First-principles data

crystal & space group & system & method & remark & result \\
\hline
Ga₃Hf₂Ir & R-3m & - & hybrid DFT (HSE06) & - & average DOS within approximately ±0.4 eV of the Fermi level 0.407 states/eV per atom \\
Ti2SbTe2 & R-3m & neutral Sb interstitial, 35-atom cell & HSE06+D3(BJ) & - & average DOS within approximately ±0.4 eV of the Fermi level 0.477 states/eV per atom \\
hexagonal Fe₃Ge & - & Mn replacing Ge, 1-in-6 replacement & DFT (r2SCAN) & - & average DOS within approximately ±0.4 eV of the Fermi level 0.602 states/eV per atom; spin polarisation in the vicinity of the Fermi level -34.17 %; total spin moment per cell 46.99 μ_B; largest atomic spin magnetic moment 3.486 μ_B \\
BaRh₄Sn₆ & I-42m & - & DFT (PBEsol) & - & average DOS within approximately ±0.4 eV of the Fermi level 0.335 states/eV per atom; Hill-averaged shear modulus GH 55.99 GPa; E_VRH 143.7 GPa; single-crystal elastic constant C11 201.5 GPa; single-crystal elastic constant C12 51.19 GPa; single-crystal elastic constant C13 67.81 GPa \\
Mg₁₅Y & P-6m2 & Li replacing Mg (site 5 of 5), 1-in-30 replacement & DFT (r2SCAN) & - & average DOS within approximately ±0.4 eV of the Fermi level 0.453 states/eV per atom \\
MgSc₄Y & P4/mmm & Hf replacing Y, 1-in-4 replacement & DFT (PBEsol) & - & average DOS within approximately ±0.4 eV of the Fermi level 1.506 states/eV per atom \\
Zr4N3 & P-1 & P substituting for N (site 1 of 2), 1 in 12 & hybrid DFT (HSE06) & - & average DOS within approximately ±0.4 eV of the Fermi level 0.313 states/eV per atom \\
Pt₃Ru₄ & I4/mmm & neutral Ru vacancy (site 2 of 2), 35-atom supercell & DFT (r2SCAN) & - & average DOS within approximately ±0.4 eV of the Fermi level 0.935 states/eV per atom \\
Hf4Bi3Sb5 & Fmm2 & - & r²SCAN+SOC & doubtful & average DOS within approximately ±0.4 eV of the Fermi level 0.327 states/eV per atom \\
OZr₄ & Pm-3m & neutral O vacancy, 40-atom supercell & DFT (r2SCAN) & - & average DOS within approximately ±0.4 eV of the Fermi level 0.826 states/eV per atom \\
PdF3 & P321 & Cu substituting for Pd (site 1 of 2), 1 in 9 & DFT (PBEsol) & - & average DOS within approximately ±0.4 eV of the Fermi level 0.363 states/eV per atom; spin polarisation in the vicinity of the Fermi level -12.28 % \\
AlC₂Hf & P4/mmm & - & SCAN+rVV10 & - & average DOS within approximately ±0.4 eV of the Fermi level 0.514 states/eV per atom \\
LaCoNi & P-6m2 & neutral Ni-on-Co antisite, 24-atom cell & hybrid DFT (HSE06) & doubtful: the average over energy may be far from the value at the Fermi level itself, and can even change the other way & average DOS within approximately ±0.4 eV of the Fermi level 0.347 states/eV per atom \\
LaAg9Zn3 & P-1 & - & vdW-DF-cx & - & average DOS within approximately ±0.4 eV of the Fermi level 0.404 states/eV per atom \\
Zr3Mo3N4 & R32 & Hf substituting for Zr, 1 in 12 & DFT (r2SCAN) & - & average DOS within approximately ±0.4 eV of the Fermi level 0.474 states/eV per atom \\
Fe7Co & Pmmm & - & r²SCAN+rVV10 & - & average DOS within approximately ±0.4 eV of the Fermi level 0.605 states/eV per atom; spin polarisation in the vicinity of the Fermi level -53.87 %; largest atomic spin magnetic moment 2.896 μ_B \\